Calculated properties

According to HSE12, TiMnGaC (P-6m2) has a N(E) within ~0.4 eV of E_F of 0.315 states/eV per atom, a spin polarization near the Fermi level of 17.42 % and a maximum atom-resolved spin moment of 3.262 μ_B.

At the HSE06 level, the (11-20) facet of NaYSSe (R3m) (film thickness 4.0 Å) shows a γ_surf of 0.6 J m⁻².

At the PBEsol level, TaWMo (Fmm2) shows a volume per atom of 16 Å³/atom.

According to PBEsol, ordered Hf₀.₅Ti₁.₅MoC₂N (C2) has a volume per atom of 10 Å³/atom.

According to rigid-ion Morse (force field), SrCa3Sn2O8 (Amm2) has a volume per atom of 14 Å³/atom.

According to HSE12, HfZr₅AlSb₂ (Amm2) has a N(E) within ~0.4 eV of E_F of 0.267 states/eV per atom.

At the HSE06 level, the (100) facet of CaMnOS (Cmc2₁) (film thickness 7.5 Å) (remark: not the ground state) shows a maximum atom-resolved spin moment of 4.208 μ_B.

At the r2SCAN level, ordered SrS₀.₂₅Se₀.₇₅ (P2/c) shows an enthalpy of formation of -2.4 eV per atom.

At the sX-LDA level, LiMgCl₂Br (P2₁/m) shows a calculated minimum vertical band gap of 5.530 eV.

According to BLYP, the (11-20) surface of Nb4NiInC2 (P-6m2) (6.2 Å film) has an E_vac − E_F of 2.9 eV.

At the r2SCAN+D3(BJ) level, W4S4Te3Se (Cm) (remark: doubtful: the gap is so narrow that the bands may be inverted) shows a harmonic mean of the directional hole effective masses of 1.159 m₀.

According to r2SCAN, Co₅MoSi₄ (P4/mmm) has a N(E) within ~0.4 eV of E_F of 0.320 states/eV per atom, a spin polarization near the Fermi level of 30.55 % and a maximum atom-resolved spin moment of 0.913 μ_B.